Computed values

compound & space group & system & functional & remark & result \\
\hline
cubic Cr$_4$SnS$_8$ & F$\bar{4}$3m, No. 216 & - & PBEsol & - & volume 19 Å³/atom \\
monoclinic PtCu$_5$ & P2/m, No. 10 & (0 0 1)-oriented surface, d$_{slab}$ = 12.5 Å & PBEsol & - & density of states within about 0.2 eV of the Fermi level 0.392 states/eV per atom \\
SrSc2S3O & Cmc21 & - & rMS-RPBEl & - & calculated band gap 1.2 eV \\
monoclinic TiSbTe & C2/m, No. 12 & neutral titanium on the tellurium site, 30 atoms per supercell & r²SCAN & doubtful: the average over energy may be far from the value at the Fermi level itself, and can even change the other way & density of states within about 0.4 eV of the Fermi level 0.429 states/eV per atom \\
B3 BeTe & - & bromine at the tellurium position, 1-in-27 replacement & PBEsol & doubtful & substitution energy 1.2 eV \\
OsSbTe & P21/c & - & B3LYP & - & calculated band gap 1.9 eV \\
fluorite-type PtSn$_2$ & - & lead at the platinum position, 1-in-8 replacement & r²SCAN+SOC & doubtful & substitution energy 3.4 eV \\
monoclinic VAlO$_3$ & P2$_1$/m, No. 11 & (1 0 0)-oriented surface, d$_{slab}$ = 14.7 Å & PBEsol+U & not the ground state & largest spin moment on one atom 1.968 μB \\
BaSn3O4 & P-62c & - & MACE-MPA-0 (machine-learned potential) & - & formation energy -1.8 eV/atom \\
cubic TaCoGe & F$\bar{4}$3m, No. 216 & nickel at the cobalt position, 1-in-8 replacement & HSE06 & - & calculated widest gap near the Fermi level 1.523 eV; calculated gap between filled and empty levels 0.000 eV \\
tetragonal LaRhSb$_2$ & P4/nmm, No. 129 & - & r²SCAN & - & density of states within about 0.2 eV of the Fermi level 0.734 states/eV per atom \\
orthorhombic Sc$_3$Se$_2$S & Immm, No. 71 & - & PBEsol & - & elastic Debye temperature 398.6 K \\
monoclinic Sn$_2$TiS$_4$Te$_2$ & C2/m, No. 12 & - & rMS-RPBEl & - & density of states within about 0.4 eV of the Fermi level 0.197 states/eV per atom \\
trigonal Hf$_3$Se$_4$Te$_2$ & P3m1, No. 156 & neutral selenium vacancy (site 1 of 4), 36 atoms per supercell & rVV10 & - & density of states within about 0.4 eV of the Fermi level 0.342 states/eV per atom \\
SrAg$_2$GaSi & - & (100)-oriented film, about 9 Å thick, orientation given in the ordered crystal's axes, with zinc in place of the outermost silver & HSE06 & - & density of states within about 0.2 eV of the Fermi level 0.355 states/eV per atom \\
tetragonal Rb$_5$AuO$_2$Po & P4/mmm, No. 123 & neutral polonium vacancy, supercell size: 36 atoms, reference: pure elements & r²SCAN+D3(BJ) & - & formation energy 3.9 eV \\
rhombohedral ordered Hg$_{0.2}$Zn$_{0.8}$Te & R3m, No. 160 & (11$\bar{2}$0)-oriented surface, d$_{slab}$ = 8.7 Å & r²SCAN & - & surface energy 0.3 J/m2 \\
orthorhombic ordered Sc$_{0.75}$Al$_{0.25}$N & Pmmn, No. 59 & - & r²SCAN & - & lattice constant a 3.101 Å; lattice constant b 4.461 Å; lattice constant c 12.41 Å \\
tetragonal Hf$_5$Al$_{11}$ & P4mm, No. 99 & nickel at the aluminum position (site 2 of 7), 1-in-22 replacement & PBEsol & - & density of states within about 0.4 eV of the Fermi level 0.394 states/eV per atom \\
monoclinic Pb$_2$CdO$_2$I$_2$ & C2/m, No. 12 & two-dimensional crystal, 2-layer slab & rVV10 & - & electron affinity 3.5 eV \\
cubic ZrCo$_4$Pd & F$\bar{4}$3m, No. 216 & neutral interstitial carbon atom, 24 atoms per supercell & r²SCAN & - & density of states within about 0.4 eV of the Fermi level 0.864 states/eV per atom; spin polarisation near the Fermi level -52.99 %; net spin moment of the cell 24.71 μB; largest spin moment on one atom 1.921 μB \\
monoclinic K$_2$Li$_2$ThS$_4$ & C2/m, No. 12 & (0 1 0)-oriented surface, d$_{slab}$ = 6.2 Å & HSE06 & - & ionization energy 3.6 eV \\
tetragonal Ca$_4$AuZn & P4/mmm, No. 123 & neutral interstitial argon atom, supercell size: 24 atoms, reference: pure elements & TM & doubtful: it includes the strain energy of another functional's geometry & formation energy 2.4 eV \\
hexagonal Mg$_2$RuSn & P6$_3$/mmc, No. 194 & (11$\bar{2}$0)-oriented surface, d$_{slab}$ = 9.1 Å & r²SCAN+SOC & doubtful: it includes the strain energy of another functional's geometry & surface energy 1.1 J/m2 \\
orthorhombic FeCu$_2$Al$_4$ & Fmmm, No. 69 & - & PBEsol & - & density of states within about 0.4 eV of the Fermi level 0.481 states/eV per atom \\
monoclinic TlHfS$_2$Cl & P2$_1$/m, No. 11 & (0 1 0)-oriented surface, d$_{slab}$ = 12.8 Å & HSE06 & - & electron affinity 4.0 eV \\
tetragonal W$_2$Ag$_2$CuAl$_3$ & P4mm, No. 99 & neutral copper on the silver site, supercell size: 32 atoms, reference: pure elements & r²SCAN+SOC & doubtful: it includes the strain energy of another functional's geometry & formation energy -0.4 eV \\
trigonal HfNbInC & P$\bar{3}$m1, No. 164 & (11$\bar{2}$0)-oriented surface, d$_{slab}$ = 8.1 Å & HSE12s & doubtful: it includes the strain energy of another functional's geometry & surface energy 2.4 J/m2 \\
SrMg2In6 & Immm & - & WC & - & density of states within about 0.2 eV of the Fermi level 0.348 states/eV per atom \\
monoclinic LaTiO$_3$ & C2/m, No. 12 & (0 0 1)-oriented surface, d$_{slab}$ = 11.7 Å & PBEsol & - & surface energy 1.5 J/m2 \\
cubic Au$_{12}$Zn$_3$Cu & Im$\bar{3}$m, No. 229 & - & r²SCAN & - & volume 17 Å³/atom \\
LaIr & P63/mmc & Sr substituting for La, 1 in 16 & HSE06 & - & substitution energy 1.7 eV \\